Computed values

Within DFT (PBEsol), Ni2Pd2GeSi in P4mm is found to have a resistivity ρ at 300 K of 11.0 μΩ cm.
Rh3Pt in P4/mmm (keeping the PtAu3 lattice) was studied in r2SCAN meta-GGA, where its resistivity ρ at 300 K equals 25.5 μΩ cm.
AlAg4Y in F-43m (keeping the YAg4In lattice) was studied in DFT (PBEsol) (remark: doubtful), where its resistivity ρ at 300 K equals 78.9 μΩ cm.
Within DFT (PBEsol), Al2NiCo in Cm is found to have a resistivity ρ at 300 K of 15.2 μΩ cm.
Within r2SCAN meta-GGA, EuGe2-type BaSi2 ((0001) plane strained biaxially by +1.5%) is found to have a resistivity ρ at 300 K of 34.5 μΩ cm.
Within DFT (PBEsol), Hf2CS in R-3m (keeping the Hf2CSe lattice) is found to have a resistivity ρ at 300 K of 46.7 μΩ cm.
Within r2SCAN meta-GGA, V6CN2 in P-31m (keeping the Ta6CN2 lattice) (remark: doubtful) is found to have a resistivity ρ at 300 K of 150.7 μΩ cm.
Within DFT (PBEsol), SnAl4Sb in P4/mmm is found to have a resistivity ρ at 300 K of 18.7 μΩ cm.
AlAuCaSr in Amm2 was studied in DFT (PBEsol), where its resistivity ρ at 300 K equals 34.0 μΩ cm.
Al4Sc3Ge2 in P-62m (keeping the Y3Al4Ge2 lattice) was studied in DFT (PBEsol), where its resistivity ρ at 300 K equals 98.7 μΩ cm.
Within r2SCAN meta-GGA, Ti2AlC in R3m is found to have a resistivity ρ at 300 K of 14.1 μΩ cm. In the lab, Ti2AlC (P63/mmc) shows a resistivity of 23 μΩ cm (300 K).
Zn2CuY3 in P-3m1 (keeping the Y3AuZn2 lattice) was studied in r2SCAN meta-GGA, where its resistivity ρ at 300 K equals 65.4 μΩ cm.
Within DFT (PBEsol), AlGa2N2P in P3m1 ((11-20) plane strained biaxially by +1%) is found to have a resistivity ρ at 300 K of 41.2 μΩ cm.
CuTaTi in P4/nmm was studied in r2SCAN meta-GGA, where its resistivity ρ at 300 K equals 26.8 μΩ cm.
Within r2SCAN meta-GGA, Zr5HfN6 in P-6m2 is found to have a resistivity ρ at 300 K of 20.0 μΩ cm.
ScTaB4 in P6/mmm (on the lattice of ScVB4) was studied in r2SCAN meta-GGA, where its resistivity ρ at 300 K equals 6.0 μΩ cm.